Computed values

- Ca2Ti2MnO8(110) slab (C2/m, monoclinic), 5.2 Å film: optB88-vdW valence band maximum below the vacuum level 5.40 eV